DFT results

Within GFN1-xTB (tight binding), Ti3VC2N2 (space group R3m) (-1.5% biaxial strain in the (0001) plane) is found to have a volume of 8.8 Å³/atom.